Relaxed structures from a DFT study of interstitial H in amorphous In-Hf-Zn oxide (In:Hf:Zn = 3:1:2)

They can include metastable forms and reference structures, such as a clean host or a free molecule. Learned potentials proposed many of the starting structures, and made any amorphous part.

A periodic cell (HHf10In30O85Zn20, charge -1), relaxed in r2SCAN:
146
Lattice="12.2729 0 0 0 12.2729 0 0 0 12.2729" pbc="T T T"
O 8.362 4.538 0.045
Hf 8.611 10.515 0.122
O 6.448 2.508 0.405
Zn 8.208 1.593 0.559
In 1.874 0.586 0.821
In 6.401 4.734 0.782
Zn 10.167 6.906 0.895
O 12.167 10.112 0.866
O 3.178 2.32 0.972
Zn 2.825 4.434 1.02
O 2.112 7.822 0.971
Zn 1.833 9.703 1.147
O 10.44 2.528 1.179
O 9.524 8.739 1.201
Zn 4.268 7.375 1.373
O 4.877 9.277 1.588
O 9.746 11.605 1.611
O 5.132 0.07 1.659
O 6.231 6.658 1.661
Zn 9.182 3.999 1.786
O 4.627 4.278 1.834
Zn 11.068 0.752 1.944
In 12.165 3.662 1.918
O 10.701 5.321 1.916
In 7.534 8.31 1.875
In 5.103 2.152 1.988
O 7.408 10.537 1.972
O 2.34 11.254 2.115
O 0.596 1.511 2.151
O 1.514 4.875 2.369
O 8.022 1.559 2.525
In 10.926 9.693 2.484
O 7.405 4.31 2.766
In 1.377 6.945 2.752
Hf 5.49 10.716 2.786
O 3.525 6.713 3.046
O 11.686 7.794 3.117
O 8.709 6.993 3.251
Hf 8.538 12.05 3.302
Zn 3.996 4.872 3.543
Zn 1.488 1.973 3.777
In 6.93 6.205 3.788
O 6.32 8.506 3.799
O 10.483 0.501 3.892
In 10.499 5.995 3.915
O 5.666 2.345 3.988
O 9.404 10.151 4
O 12.264 3.235 4.113
In 2.02 10.742 4.15
O 12.206 10.244 4.227
Hf 7.667 2.885 4.27
O 3.003 3.356 4.27
O 9.547 3.846 4.276
O 1.952 8.524 4.295
O 4.139 10.265 4.34
O 6.856 11.365 4.293
In 4.171 8.041 4.499
O 2.42 0.601 4.737
O 0.452 6.146 4.69
O 5.23 5.791 4.813
O 8.334 1.155 5.14
In 10.717 2.248 5.164
In 7.751 9.359 5.196
In 4.126 1.873 5.302
In 1.422 4.457 5.26
Hf 0.053 8.248 5.305
In 10.733 11.188 5.471
O 10.535 7.207 5.632
O 7.188 3.826 6.053
O 7.514 7.508 6.243
O 5.021 0.298 6.283
O 11.732 0.58 6.361
In 7.196 12.105 6.414
O 1.286 2.757 6.485
In 5.271 4.683 6.542
In 4.252 10.517 6.537
O 2.08 10.793 6.501
O 4.268 8.239 6.585
O 8.914 10.769 6.554
In 1.521 0.598 6.713
O 3.034 5.218 6.674
O 6.326 10.089 6.683
O 11.451 9.658 6.767
O 1.06 7.841 6.965
O 10.193 2.844 7.17
O 4.463 2.901 7.216
In 9.253 6.967 7.193
Zn 8.361 3.518 7.613
Zn 6.13 8.192 7.584
In 2.825 7.12 7.704
In 2.439 3.552 8.019
Zn 10.98 1.264 8.073
O 5.802 5.917 8.123
In 0.893 9.685 8.094
O 7.065 0.899 8.218
In 4.905 0.997 8.348
O 2.724 1.244 8.288
Zn 11.169 4.153 8.312
O 9.489 5.281 8.299
H 6.703 5.734 8.449
In 9.79 10.152 8.486
O 4.457 11.153 8.549
O 0.673 4.742 8.555
O 9.354 8.145 8.886
O 10.062 12.146 8.879
O 2.543 8.777 9.193
Zn 5.997 10.062 9.26
O 1.067 11.414 9.425
O 12.05 1.992 9.519
O 7.813 3.654 9.461
O 3.146 6.236 9.527
O 11.665 9.432 9.602
O 7.883 10.495 9.638
In 8.281 0.315 9.846
Zn 1.446 1.085 9.822
Zn 7.647 8.254 10.032
O 2.331 3.337 10.081
Zn 11.025 7.719 10.143
In 3.064 10.804 10.117
In 5.114 6.117 10.223
O 7.234 6.344 10.314
O 5.326 1.441 10.394
O 10.846 4.189 10.454
Hf 8.922 5.14 10.477
Hf 0.834 4.773 10.611
O 0.457 6.819 10.566
Zn 6.628 2.912 10.677
O 4.964 10.686 11.035
O 9.216 1.746 11.128
Hf 2.268 7.573 11.081
O 2.78 0.499 11.206
O 5.189 4.291 11.211
O 10.143 10.677 11.239
Hf 12.112 10.76 11.209
Hf 11.144 2.261 11.315
In 3.789 2.562 11.252
O 9.897 6.747 11.302
O 1.8 9.699 11.432
O 4.364 7.523 11.628
O 2.271 5.527 11.842
Zn 5.567 0 11.939
O 12.199 0.464 11.868
O 7.526 12.157 11.893
O 7.364 8.906 11.984
Zn 5.431 9.127 11.967
O 0.409 3.426 12.124

A periodic cell (HHf10In30O85Zn20, charge -1), relaxed in HSE06:
146
Lattice="12.2729 0 0 0 12.2729 0 0 0 12.2729" pbc="T T T"
O 8.351 4.548 0.044
Hf 8.63 10.515 0.161
O 6.443 2.503 0.401
Zn 8.188 1.565 0.554
In 1.864 0.598 0.818
In 6.398 4.726 0.779
Zn 10.161 6.902 0.874
O 12.139 10.075 0.857
O 3.188 2.319 0.952
Zn 2.822 4.439 1.015
O 2.122 7.816 0.984
Zn 1.805 9.698 1.141
O 10.45 2.54 1.184
O 9.517 8.729 1.228
Zn 4.266 7.391 1.382
O 4.9 9.28 1.594
O 9.757 11.608 1.64
O 5.13 0.07 1.661
O 6.243 6.653 1.659
Zn 9.179 4.002 1.787
O 4.627 4.277 1.826
In 12.163 3.675 1.917
O 10.693 5.329 1.932
In 7.524 8.316 1.888
Zn 11.063 0.778 1.983
In 5.101 2.151 1.972
O 7.416 10.538 1.989
O 2.293 11.262 2.11
O 0.605 1.535 2.151
O 1.504 4.889 2.346
O 8.032 1.547 2.527
In 10.926 9.685 2.497
O 7.399 4.3 2.764
In 1.392 6.946 2.762
Hf 5.499 10.722 2.792
O 3.538 6.723 3.069
O 11.695 7.795 3.132
O 8.688 6.992 3.275
Hf 8.54 12.047 3.329
Zn 4.016 4.872 3.542
Zn 1.5 2.005 3.776
In 6.911 6.188 3.752
O 6.316 8.504 3.807
O 10.475 0.519 3.926
In 10.492 6.028 3.905
O 5.651 2.337 3.965
O 9.409 10.151 4.01
O 12.266 3.257 4.115
In 2.017 10.756 4.145
O 12.206 10.252 4.225
Hf 7.664 2.869 4.27
O 3.005 3.373 4.286
O 9.536 3.821 4.277
O 1.953 8.546 4.281
O 4.131 10.277 4.333
O 6.853 11.351 4.297
In 4.167 8.069 4.495
O 2.425 0.618 4.732
O 0.496 6.159 4.686
O 5.256 5.759 4.819
O 8.293 1.135 5.141
In 10.737 2.268 5.168
In 7.74 9.368 5.199
In 4.135 1.873 5.292
In 1.431 4.468 5.273
Hf 0.072 8.247 5.302
In 10.741 11.187 5.478
O 10.568 7.169 5.646
O 7.179 3.799 6.056
O 5.015 0.304 6.284
O 7.541 7.543 6.265
O 11.746 0.576 6.36
In 7.19 12.096 6.431
O 1.282 2.769 6.478
In 5.274 4.668 6.548
In 4.246 10.528 6.536
O 2.082 10.809 6.49
O 8.915 10.767 6.542
O 4.258 8.246 6.568
In 1.528 0.608 6.693
O 3.035 5.219 6.697
O 6.312 10.103 6.673
O 11.461 9.658 6.761
O 1.081 7.858 6.963
O 10.204 2.837 7.163
O 4.451 2.893 7.198
In 9.266 6.969 7.187
Zn 8.375 3.532 7.605
Zn 6.129 8.194 7.58
In 2.836 7.134 7.704
In 2.431 3.547 8.011
Zn 10.986 1.253 8.072
O 5.803 5.877 8.13
In 0.889 9.69 8.096
O 7.041 0.847 8.247
In 4.89 0.991 8.342
O 2.708 1.251 8.274
Zn 11.162 4.145 8.326
O 9.483 5.283 8.288
H 6.704 5.713 8.453
In 9.782 10.145 8.469
O 4.428 11.163 8.545
O 0.672 4.729 8.561
O 10.044 12.133 8.848
O 9.379 8.14 8.868
O 2.53 8.791 9.19
Zn 5.982 10.075 9.255
O 1.069 11.401 9.433
O 12.043 1.976 9.533
O 7.822 3.646 9.461
O 3.176 6.279 9.525
O 11.656 9.444 9.6
O 7.888 10.471 9.608
Zn 1.443 1.068 9.818
In 8.292 0.276 9.852
Zn 7.675 8.26 10.039
O 2.345 3.352 10.068
Zn 11.042 7.709 10.122
In 3.054 10.797 10.121
In 5.13 6.132 10.225
O 7.241 6.345 10.305
O 5.301 1.457 10.38
O 10.834 4.172 10.449
Hf 8.915 5.134 10.47
Hf 0.836 4.769 10.608
O 0.469 6.814 10.561
Zn 6.61 2.921 10.664
O 4.95 10.682 11.028
O 9.22 1.711 11.133
Hf 2.28 7.569 11.078
O 2.772 0.499 11.212
In 3.781 2.568 11.24
O 5.191 4.306 11.213
O 10.134 10.699 11.249
Hf 12.104 10.753 11.212
Hf 11.139 2.253 11.325
O 9.907 6.737 11.286
O 1.796 9.694 11.434
O 4.371 7.524 11.635
O 2.279 5.527 11.822
O 12.207 0.456 11.877
O 7.519 12.129 11.886
Zn 5.559 12.268 11.929
O 7.377 8.918 12.002
Zn 5.442 9.131 11.967
O 0.4 3.435 12.123

A periodic cell (HHf10In30O85Zn20, charge -1), relaxed in r2SCAN:
146
Lattice="12.2729 0 0 0 12.2729 0 0 0 12.2729" pbc="T T T"
O 8.386 4.463 0.095
Hf 8.598 10.52 0.16
O 6.399 2.51 0.371
Zn 8.174 1.617 0.531
In 1.9 0.606 0.802
In 6.406 4.753 0.772
Zn 10.191 6.909 0.923
O 12.163 10.034 0.854
O 3.197 2.346 0.955
O 2.113 7.819 1.001
Zn 2.851 4.478 1.075
O 10.485 2.517 1.184
O 9.502 8.729 1.21
Zn 1.839 9.702 1.163
Zn 4.306 7.336 1.382
O 4.864 9.267 1.594
O 9.756 11.591 1.638
O 5.118 0.076 1.654
O 6.234 6.652 1.693
In 12.18 3.652 1.906
Zn 9.187 3.965 1.856
O 4.641 4.297 1.87
O 10.704 5.308 1.929
In 7.523 8.297 1.903
Zn 11.066 0.755 1.989
In 5.105 2.165 1.995
O 7.395 10.55 1.992
O 2.338 11.259 2.105
O 0.614 1.473 2.155
O 1.495 4.888 2.38
O 8.027 1.559 2.496
In 10.906 9.703 2.482
O 7.39 4.308 2.806
In 1.366 6.945 2.775
Hf 5.469 10.719 2.779
O 3.537 6.672 3.063
O 11.657 7.808 3.107
O 8.682 6.986 3.273
Hf 8.51 12.07 3.314
Zn 4.111 4.854 3.654
Zn 1.531 1.964 3.758
O 6.298 8.51 3.824
O 10.462 0.513 3.908
In 10.481 5.998 3.918
In 6.911 6.197 3.868
O 5.685 2.321 3.982
O 9.392 10.156 4.002
O 0.002 3.218 4.073
In 2.003 10.755 4.143
O 2.998 3.347 4.241
O 12.19 10.256 4.226
Hf 7.654 2.905 4.322
O 9.565 3.827 4.258
O 1.922 8.523 4.283
O 4.118 10.268 4.337
O 6.835 11.338 4.319
In 4.136 8.046 4.47
O 2.459 0.602 4.74
O 0.387 6.157 4.676
O 5.263 5.733 4.964
O 8.296 1.132 5.131
In 10.756 2.256 5.166
In 1.404 4.466 5.196
In 7.75 9.365 5.191
In 4.169 1.971 5.341
Hf 12.271 8.257 5.291
In 10.708 11.196 5.468
O 10.488 7.221 5.644
O 7.254 3.81 6.101
O 7.528 7.448 6.173
O 5.013 0.319 6.292
O 11.719 0.559 6.365
O 1.199 2.742 6.436
In 7.166 12.095 6.419
O 4.167 8.251 6.547
In 4.229 10.544 6.523
O 2.059 10.791 6.505
O 8.876 10.757 6.547
In 1.514 0.603 6.67
O 2.831 5.233 6.651
O 6.289 10.034 6.748
O 11.424 9.68 6.775
In 5.518 4.927 7.001
O 0.991 7.844 6.959
O 10.221 2.816 7.171
O 4.487 2.975 7.217
In 9.222 6.89 7.213
Zn 6.03 8.055 7.301
Zn 8.401 3.531 7.647
In 2.75 7.077 7.65
In 2.41 3.514 7.927
Zn 10.996 1.242 8.087
In 0.892 9.656 8.097
O 7.028 0.79 8.271
In 4.874 1.055 8.339
O 2.679 1.287 8.275
Zn 11.211 4.12 8.266
O 9.562 5.237 8.336
In 9.801 10.117 8.445
O 4.396 11.187 8.541
O 0.673 4.72 8.594
O 9.379 8.112 8.864
O 10.072 12.11 8.868
O 5.947 8.257 9.206
O 2.537 8.65 9.195
Zn 6.013 10.272 9.23
O 1.09 11.344 9.439
O 12.097 1.967 9.526
O 7.955 3.526 9.521
O 3.266 6.182 9.538
O 11.661 9.403 9.606
O 7.899 10.412 9.624
Zn 1.436 0.988 9.804
H 3.12 5.227 9.762
In 8.308 0.269 9.864
O 2.511 3.639 10.007
In 5.401 6.304 10.037
Zn 11.052 7.675 10.125
Zn 7.811 8.242 10.149
In 3.073 10.766 10.134
O 5.286 1.503 10.374
O 7.435 6.31 10.389
O 10.919 4.131 10.525
Hf 8.992 5.055 10.534
O 0.499 6.796 10.542
Zn 6.585 2.98 10.636
Hf 0.757 4.749 10.64
O 4.966 10.709 11.044
O 2.788 0.541 11.178
O 9.284 1.648 11.173
In 3.791 2.663 11.246
O 5.252 4.432 11.153
Hf 2.295 7.546 11.162
Hf 12.096 10.703 11.224
O 10.002 6.682 11.33
O 10.125 10.667 11.258
Hf 11.193 2.185 11.352
O 1.829 9.667 11.444
O 4.38 7.475 11.623
Zn 5.54 0.054 11.928
O 12.233 0.397 11.86
O 2.233 5.526 11.869
Zn 5.401 9.117 11.95
O 7.499 12.14 11.873
O 7.341 8.921 12.019
O 0.511 3.32 12.13

A periodic cell (HHf10In30O85Zn20, charge -1), relaxed in HSE06:
146
Lattice="12.2729 0 0 0 12.2729 0 0 0 12.2729" pbc="T T T"
O 8.374 4.483 0.091
Hf 8.618 10.516 0.198
O 6.4 2.502 0.371
Zn 8.161 1.587 0.529
In 1.887 0.618 0.801
In 6.402 4.743 0.772
O 12.138 10.006 0.845
O 3.208 2.344 0.934
Zn 10.187 6.905 0.906
O 2.12 7.815 1.007
Zn 2.844 4.473 1.067
O 10.488 2.526 1.189
O 9.496 8.723 1.235
Zn 1.812 9.7 1.155
Zn 4.309 7.351 1.389
O 4.881 9.274 1.599
O 5.12 0.075 1.658
O 6.245 6.648 1.689
O 9.77 11.591 1.666
In 12.175 3.662 1.91
Zn 9.182 3.972 1.851
O 4.641 4.294 1.862
O 10.696 5.315 1.946
In 7.517 8.3 1.914
Zn 11.062 0.78 2.023
In 5.105 2.163 1.981
O 7.404 10.55 2.01
O 2.291 11.269 2.101
O 0.621 1.5 2.157
O 1.482 4.901 2.352
O 8.037 1.543 2.502
In 10.908 9.697 2.494
O 7.389 4.297 2.801
In 1.379 6.944 2.779
Hf 5.481 10.723 2.786
O 3.548 6.685 3.082
O 11.666 7.812 3.118
O 8.666 6.983 3.29
Hf 8.514 12.064 3.341
Zn 4.119 4.854 3.651
Zn 1.538 1.993 3.764
In 6.897 6.18 3.828
O 6.295 8.513 3.828
O 10.456 0.527 3.94
In 10.479 6.026 3.911
O 5.67 2.317 3.963
O 9.4 10.155 4.012
O 0.001 3.238 4.082
In 2.001 10.772 4.139
O 12.192 10.264 4.226
Hf 7.653 2.89 4.319
O 2.993 3.366 4.262
O 9.555 3.804 4.265
O 1.923 8.543 4.265
O 4.111 10.281 4.331
O 6.834 11.323 4.326
In 4.129 8.078 4.462
O 2.462 0.616 4.739
O 0.417 6.165 4.665
O 5.298 5.697 4.957
O 8.261 1.113 5.134
In 10.768 2.272 5.174
In 1.402 4.475 5.219
In 7.742 9.373 5.194
In 4.176 1.979 5.338
Hf 0.017 8.257 5.285
In 10.717 11.195 5.474
O 10.519 7.191 5.653
O 7.253 3.777 6.106
O 7.557 7.491 6.197
O 5.01 0.328 6.293
O 11.735 0.554 6.364
O 1.208 2.748 6.436
In 7.161 12.087 6.435
O 4.164 8.254 6.529
In 4.223 10.559 6.519
O 2.063 10.805 6.497
O 8.876 10.755 6.534
In 1.522 0.612 6.658
O 2.805 5.24 6.674
O 6.272 10.048 6.745
O 11.431 9.679 6.771
In 5.538 4.91 6.994
O 1.015 7.864 6.952
O 10.23 2.805 7.17
O 4.478 2.968 7.211
In 9.236 6.895 7.207
Zn 6.026 8.056 7.295
Zn 8.414 3.536 7.647
In 2.762 7.088 7.648
In 2.411 3.515 7.928
Zn 10.998 1.225 8.086
In 0.891 9.658 8.098
O 7.006 0.736 8.3
In 4.863 1.048 8.335
O 2.669 1.288 8.268
Zn 11.197 4.107 8.294
O 9.556 5.243 8.325
In 9.799 10.107 8.424
O 4.373 11.189 8.536
O 0.669 4.699 8.604
O 9.403 8.109 8.849
O 10.051 12.092 8.842
O 5.938 8.251 9.203
O 2.53 8.652 9.192
Zn 6 10.267 9.211
O 1.095 11.332 9.443
O 12.082 1.943 9.541
O 7.953 3.534 9.522
O 3.291 6.194 9.531
O 11.658 9.413 9.604
O 7.898 10.384 9.586
Zn 1.435 0.978 9.801
H 3.134 5.248 9.756
In 8.316 0.223 9.871
O 2.517 3.637 10.002
In 5.408 6.316 10.056
Zn 11.066 7.668 10.107
Zn 7.812 8.261 10.132
In 3.067 10.762 10.136
O 5.268 1.515 10.362
O 7.439 6.325 10.375
O 10.907 4.118 10.515
Hf 8.984 5.061 10.524
O 0.511 6.79 10.537
Zn 6.575 2.987 10.63
Hf 0.762 4.745 10.638
O 4.956 10.704 11.03
O 2.778 0.535 11.188
O 9.281 1.621 11.172
In 3.784 2.658 11.233
O 5.257 4.441 11.161
Hf 2.302 7.544 11.162
Hf 12.089 10.7 11.224
O 10.017 6.674 11.32
O 10.117 10.682 11.264
Hf 11.183 2.182 11.36
O 1.826 9.663 11.442
O 4.383 7.484 11.627
O 2.246 5.526 11.849
Zn 5.537 0.043 11.922
O 12.234 0.393 11.871
O 7.498 12.109 11.868
O 7.355 8.931 12.034
Zn 5.415 9.127 11.951
O 0.494 3.333 12.131

A periodic cell (Hf10In30O85Zn20), relaxed in r2SCAN:
145
Lattice="12.2729 0 0 0 12.2729 0 0 0 12.2729" pbc="T T T"
O 8.421 4.533 0.051
Hf 8.63 10.549 0.105
O 6.459 2.547 0.397
Zn 8.23 1.637 0.562
In 1.946 0.625 0.837
In 6.451 4.782 0.758
Zn 10.2 6.92 0.867
O 12.196 10.135 0.885
O 3.235 2.372 0.986
Zn 2.85 4.473 1.028
O 2.09 7.833 0.973
O 10.494 2.552 1.21
O 9.565 8.763 1.181
Zn 1.867 9.721 1.169
Zn 4.328 7.388 1.399
O 4.873 9.314 1.644
O 9.757 11.646 1.606
O 5.167 0.134 1.704
O 6.291 6.695 1.671
Zn 9.229 4.022 1.789
O 4.674 4.339 1.828
Zn 11.118 0.761 1.947
In 12.206 3.683 1.94
O 10.738 5.358 1.927
In 7.587 8.352 1.894
In 5.155 2.219 2.021
O 7.43 10.57 1.971
O 2.382 11.276 2.127
O 0.645 1.524 2.168
O 1.559 4.897 2.395
O 8.033 1.608 2.547
In 10.955 9.707 2.49
O 7.449 4.345 2.772
In 1.395 6.97 2.764
Hf 5.519 10.763 2.807
O 3.549 6.745 3.045
O 11.715 7.818 3.155
O 8.746 7.058 3.284
Hf 8.573 12.083 3.299
Zn 4.003 4.908 3.528
Zn 1.52 1.989 3.796
In 6.973 6.236 3.785
O 6.351 8.542 3.818
O 10.504 0.524 3.9
In 10.527 6.037 3.923
O 5.695 2.432 4.04
O 9.438 10.181 3.988
O 0.03 3.251 4.131
O 12.233 10.269 4.24
In 2.042 10.774 4.157
Hf 7.718 2.923 4.275
O 3.056 3.392 4.311
O 9.58 3.883 4.309
O 1.981 8.561 4.294
O 6.903 11.386 4.315
O 4.171 10.316 4.365
In 4.179 8.106 4.464
O 0.505 6.173 4.718
O 2.452 0.625 4.759
O 5.258 5.85 4.805
O 8.359 1.202 5.171
In 10.751 2.264 5.17
In 7.809 9.373 5.178
In 4.152 1.86 5.314
In 1.448 4.472 5.273
Hf 0.085 8.277 5.325
In 10.767 11.209 5.482
O 10.565 7.234 5.652
O 7.229 3.94 6.086
O 7.545 7.45 6.199
O 5.064 0.312 6.308
O 11.772 0.601 6.363
In 5.266 4.64 6.429
In 7.241 12.11 6.426
O 1.355 2.791 6.508
O 8.937 10.747 6.544
O 2.111 10.815 6.52
O 4.269 8.252 6.552
In 4.275 10.546 6.554
In 1.549 0.617 6.74
O 3.159 5.244 6.712
O 6.357 10.079 6.709
O 11.49 9.688 6.787
O 1.1 7.865 6.981
O 10.263 2.864 7.168
In 9.28 6.94 7.203
O 4.542 2.921 7.255
Zn 6.133 8.193 7.336
Zn 8.452 3.591 7.607
In 2.856 7.155 7.735
In 2.514 3.575 8.046
Zn 11.025 1.278 8.087
In 0.927 9.708 8.121
O 7.067 0.805 8.27
O 2.775 1.269 8.288
Zn 11.277 4.151 8.288
O 9.598 5.269 8.302
In 4.934 1 8.383
In 9.825 10.152 8.492
O 0.764 4.774 8.556
O 4.468 11.158 8.573
O 10.046 12.16 8.813
O 9.386 8.148 8.863
O 5.97 8.259 9.223
O 2.567 8.777 9.223
Zn 6.055 10.279 9.359
O 1.107 11.439 9.448
O 12.1 1.985 9.531
O 7.963 3.547 9.469
O 3.366 6.236 9.489
O 11.687 9.453 9.624
O 7.94 10.455 9.723
In 8.338 0.333 9.878
Zn 1.524 1.121 9.853
O 2.357 3.332 10.099
Zn 11.096 7.712 10.129
In 5.299 6.372 10.219
Zn 7.84 8.172 10.17
In 3.09 10.827 10.161
O 7.365 6.242 10.261
O 5.348 1.519 10.4
O 10.954 4.195 10.468
Hf 9.013 5.075 10.466
O 0.53 6.824 10.533
Zn 6.653 2.991 10.649
Hf 0.863 4.775 10.622
Hf 2.327 7.583 11.11
O 4.994 10.758 11.088
O 2.849 0.531 11.229
O 9.305 1.727 11.177
O 5.281 4.419 11.162
O 10.178 10.761 11.247
Hf 12.15 10.78 11.234
Hf 11.224 2.253 11.347
In 3.867 2.691 11.282
O 9.932 6.76 11.273
O 1.838 9.711 11.456
O 4.389 7.579 11.703
O 2.323 5.542 11.821
O 12.263 0.477 11.898
O 7.536 12.197 11.897
Zn 5.574 0.101 11.969
O 7.375 8.915 12.01
Zn 5.443 9.202 12.029
O 0.479 3.433 12.159
